| compound | space group | system | functional | remark | axial part b of the tungsten-183 hyperfine interaction (A∥ = a_iso + 2b) [MHz] |
|---|---|---|---|---|---|
| monoclinic HfO2 | P21/c | Sn on Hf's site next to W on Hf's site, charge 0, spin 1, about C1 symmetry, nucleus: W with 7 O at 2.02 to 2.19 Å, part of the defect and with the most spin | r2SCAN on HSE06 geometries | transition-metal guests' couplings missed their lab check; the orbital term is left out, and may be large; the isotropic part lacks core polarization; in a test radical the isotropic part was over 25% off the all-electron value | -8.26 |
| 3C-SiC | F-43m | W on Si's site, 3C polytype, charge +1, spin 1/2, about D2d symmetry, nucleus: W with 4 C at 1.99 Å, part of the defect and with the most spin | PBEsol on HSE06 geometries | transition-metal guests' couplings missed their lab check; not a gapped ground state in this method; the orbital term is left out, and may be large; the isotropic part lacks core polarization | -19.2 |
| rutile TiO2 | P42/mnm | W on Ti's site, charge 0, spin 1, about Cs symmetry, nucleus: W with 6 O at 1.87 to 1.99 Å, part of the defect, 3.61 Å from the atom with the most spin | PBEsol on HSE06 geometries | transition-metal guests' couplings missed their lab check; the orbital term is left out, and may be large; the isotropic part lacks core polarization | -9.05 |
| HfZrO4 | No. 7 | W-Ga pair (W_{Hf}–Ga_{Hf}), polar orthorhombic phase, Hf and Zr in alternate (001) planes, charge -1, spin 1, about C1 symmetry, nucleus: W with 7 O at 1.99 to 2.30 Å, part of the defect and with the most spin | DD-PBE0 on HSE06 geometries | transition-metal guests' couplings missed their lab check; the orbital term is left out, and may be large; the isotropic part lacks core polarization | 9.75 |
| zinc-blende GaAs | No. 216 | W at an interstitial site, charge +1, spin 1/2, about C3v symmetry, nucleus: W with 4 Ga at 2.57 to 2.74 Å and 6 As at 2.78 to 2.89 Å, part of the defect and with the most spin | r2SCAN on HSE06 geometries | transition-metal guests' couplings missed their lab check; the orbital term is left out, and may be large; the isotropic part lacks core polarization; in a test radical the isotropic part was over 25% off the all-electron value | 11.3 |
| InGaZnO4 | No. 10 | W-N pair (W_{In}–N_{O}), Ga and Zn ordered in rows, charge +1, spin 1/2, on the In site with 6 O at a mean 2.19 Å and the O site with 1 Ga and 3 In at a mean 2.15 Å, about Cs symmetry, nucleus: W with 1 N at 1.80 Å and 5 O at 2.02 to 2.33 Å, part of the defect and with the most spin | r2SCAN on HSE06 geometries | transition-metal guests' couplings missed their lab check; sensitive to the k-mesh; rough, as it's sensitive to the k-mesh; the orbital term is left out, and may be large; the isotropic part lacks core polarization; in a test radical the isotropic part was over 25% off the all-electron value | -27.5 |